DFT results

At the r²SCAN+rVV10 level, a ZrSSe/PtSe$_2$ stack with the upper layer slid 7/12 of the long diagonal away from AbC CaB stacking, ZrSSe uppermost in S-Zr-Se order from the bottom (stacking written bottom to top (capitals = anions), both layers on one strained lattice, AbC AbC at 1/3) (remark: not checked against measurements) shows a stacking energy relative to AbC AbC of 23.04 meV per unit cell, an interlayer gap Δz between the interfacial atomic planes of 3.162 Å and an electrostatic potential difference (vacuum above minus vacuum below) of -103.1 mV.

At the r²SCAN+rVV10 level, a SnSSe/HfSe$_2$ stack with the upper layer slid 5/12 of the long diagonal away from AbC CaB stacking, SnSSe uppermost in Se-Sn-S order from the bottom (stacking written bottom to top (capitals = anions), both layers on one strained lattice, AbC AbC at 1/3) (remark: not checked against measurements) shows a stacking energy relative to AbC AbC of 9.91 meV per unit cell, an interlayer gap Δz between the interfacial atomic planes of 3.217 Å and an electrostatic potential difference (vacuum above minus vacuum below) of -300.9 mV.

At the rev-vdW-DF2 level, a parallel bilayer of CdI2 midway between AbC AbC and AbC BcA stacking (site letters run upward through the stack, cations lowercase and anions uppercase) (remark: not checked against measurements; sensitive to the choice of valence shells) shows a stacking energy relative to AbC AbC of 18.96 meV per unit cell and an interlayer gap Δz between the interfacial atomic planes of 3.563 Å.

According to HSE06-D3(BJ) on r²SCAN+rVV10 geometries, a HfS$_2$-supported HfSSe layer (S-Hf-Se bottom to top) in the registry halfway between AbC AbC and AbC BcA (stacking sequence read from the bottom up, capital letters denote anions, lattice-matched by strain) (remark: not checked against measurements; sensitive to the layer spacing, which this method didn't relax) has a stacking energy relative to AbC AbC of 34.21 meV per unit cell.

According to optB86b-vdW, a parallel bilayer of GeI2 midway between AbC AbC and AbC BcA stacking (sites lettered from the bottom, anions in capitals) (remark: not checked against measurements; sensitive to the choice of valence shells) has a stacking energy relative to AbC AbC of 18.84 meV per unit cell and an interlayer gap Δz between the interfacial atomic planes of 3.512 Å.